DFT results

Within HSE06-D3(BJ)//r2SCAN+rVV10, the reaction BH3(g) → BH2* + H* (dissociative adsorption) at two bonded surface atoms (bare Si and bare Si) on otherwise H-covered Si(110) (1.25 nm² cell) (remark: r2SCAN+rVV10 missed its lab check on barriers; a higher saddle may lie on the way; the saddle covers only a later part of the step; the saddle covers only part of the step) is found to have a reverse barrier of 0.29 eV.
a dangling orbital on arsenic back-bonded to one In and two Ga atoms close to where Al$_2$O$_3$ meets the In$_{0.5}$Ga$_{0.5}$As(110) surface (1.0 Å into the In0.5Ga0.5As from interface 1, the upper (110) face of In0.5Ga0.5As against Al2O3, total charge 0, reaction: among the atoms of As• + HF, a step that breaks As-H and forms As-H) was studied in r2SCAN+rVV10 (remark: one path at one site in one model; a more direct path may be much lower; not checked against measurements), where its reverse barrier equals 2.19 eV.
Within HSE06, Si dangling bond back-bonded to two Si and one O near the HfSiO$_4$/Si(001) interface (0.6 Å into the Si from interface 2, the lower (001) face of Si against HfSiO4, total charge 0, reaction: Si• + H2S → Si-SH + H) (remark: one path at one site in one model; the bonds that change differ from those named; the released atom ends up bonded, not free; not checked against measurements) is found to have a reverse barrier of 0.87 eV.
The reaction WF6 → WF5* + F* (dissociative adsorption) on bare α-quartz SiO2(0001), closed by siloxane bridges (1.44 nm² cell) was studied in r2SCAN+rVV10 (remark: this method missed its lab check on barriers; another bond may react more easily; may be largely strain), where its reverse barrier equals 0.08 eV.
a Si dangling bond with two C back-bonds and one N back-bond near the nitridated SiO$_2$/4H-SiC(11$\bar{2}$0) interface (0.6 Å into the 4H-SiC from interface 1, total charge 0, reaction: Si• + H2O → Si-OH + H) was studied in HISS (remark: one path at one site in one model; the bonds that change differ from those named; not checked against measurements), where its reverse barrier equals 1.16 eV.
The etch step CH2F2(g) → CH2F (on 1 Cu) + F (on 1 Cu), with the surface's Cu-Cu and Cu-Cu formed (CH2F2 breaking its C-F bond) on bare Cu2O(111) (1.24 nm² cell) was studied in rev-vdW-DF2//r2SCAN+rVV10 (remark: not checked against measurements; a higher saddle may lie on the way; the saddle covers only a later part of the step; the saddle covers only part of the step; the surface is metastable, as it has a lower form), where its reverse barrier equals 0.76 eV.
Within r2SCAN+rVV10, the reaction O-Ti(OMe)3* + H2O → O-Ti(OH)(OMe)2* + MeOH (co-reactant's ligand exchange; following O-H* + Ti(OMe)4 → O-Ti(OMe)3* + MeOH; the grafted Ti is bonded to one O and one OH of the surface) on anatase TiO$_2$(001) with a terminal hydroxyl coverage of 4.7 OH/nm² (1.28 nm² slab cell) (remark: this method missed its lab check on barriers; a higher saddle may lie on the way; the barrier may be largely the molecule's release from another site; the saddle covers only a later part of the step; the saddle covers only part of the step) is found to have a ΔE‡_rev (adsorbed products) of 0.01 eV.
Within r2SCAN+rVV10, an undercoordinated Si atom with three O neighbours near the interface in model 2 of SiO$_2$ on Si(001) (2.6 Å into the amorphous SiO2 from interface 1, total charge 0, reaction: Si• + H2O → Si-OH + H) (remark: one path at one site in one model; the bonds that change differ from those named; the products have a lower arrangement; not checked against measurements) is found to have a reverse barrier of 0.83 eV.